Computed values

| Crystal | Symmetry | Theory | Remark | Result |
|---|---|---|---|---|
| Pb₂SmTl | P4/mmm | r2SCAN | - | mean atomic volume 28 Å³/atom |
| Cs2PbHf2O6 | I4/mmm | PBEsol | - | formation energy -2.5 eV/atom |
| FeLi₂O₄Ti | Cm | r2SCAN+U | - | bulk modulus 111 GPa |
| ScVOs2B2 | P-62m | r2SCAN | - | net magnetization 0.0 μB/atom |
| RhTi₇ | C2/m | PBE | - | net magnetization 0.0 μB/atom |
| CsMo₂O₈Pr | Pccm | HSE06 | 4f levels left out | computed Eg 5.3 eV |
| NaCu4O(PO4)2Cl | P21/c | r2SCAN+rVV10 | - | D_calc 4.16 g/cm³; decomposition energy ΔEd (compound minus competing phases) 4 meV/atom; cohesive energy per atom 4.69 eV/atom |
| palladium pyrophosphate | C2/m | r2SCAN | - | net magnetization 0.0 μB/atom |
| Pt₃Rb₂Se₄ | Fmmm | HSEsol | - | net magnetization 0.0 μB/atom |
| AgCdCsO₂ | P2/c | r2SCAN+rVV10 | - | net magnetization 0.0 μB/atom |
| HfTaGaC | R3m | r2SCAN | - | formation energy -0.7 eV/atom |
| Be₈Si₄Te₃Zr₉ | P6̄2m | r2SCAN | - | mean atomic volume 17 Å³/atom |
| CuPS₄ | C2/c | HSE06 | - | computed minimum direct energy gap 1.80 eV |
| CrMoN₄Na₂ | I4̄ | r2SCAN+rVV10 | - | computed minimum direct energy gap 0.46 eV |
| NbRh₂Zn | I4/mmm | r2SCAN | - | D_calc 10.37 g/cm³; decomposition energy ΔEd (compound minus competing phases) -50 meV/atom; cohesive energy per atom 5.27 eV/atom; N(EF) 0.34 per eV per atom |
| Bi₂Mn₃O₂Sr₂ | I4/mmm | r2SCAN | - | mean atomic volume 21 Å³/atom |
| Ag2ReO4 | P3m1 | r2SCAN | - | D_calc 6.06 g/cm³; decomposition energy ΔEd (compound minus competing phases) 93 meV/atom; cohesive energy per atom 4.64 eV/atom |
| Rh₂ScSn | Fm3̄m | PBE | - | D_calc 9.14 g/cm³; decomposition energy ΔEd (compound minus competing phases) -129 meV/atom; cohesive energy per atom 5.54 eV/atom; N(EF) 1.19 per eV per atom |
| rubidium dibromoiodide | Pnma | G0W0 from r2SCAN (with r2SCAN's spin-orbit coupling added) | - | computed minimum direct band gap (G0W0+SOC) 3.92 eV; computed Eg,dir − Eg (G0W0+SOC) 0.00 eV |
| BaMnNO | P3₁ | r2SCAN+rVV10 | - | D_calc 5.47 g/cm³; decomposition energy ΔEd (compound minus competing phases) 167 meV/atom; cohesive energy per atom 4.91 eV/atom |
| Ba₃BrEu₂O₅ | Pmmm | r2SCAN+rVV10 | - | computed Eg 0.0 eV |
| FeLiP₂S₆ | C2 | r2SCAN+rVV10 | - | shear modulus of elasticity 19 GPa; elastic modulus (E) 47 GPa |
| niobium tetrafluoride | C2/m | r2SCAN+rVV10 | - | net magnetization 0.0 μB/atom |
| Ag2AuIn6 | I4/mmm | r2SCAN | - | net magnetization 0.0 μB/atom |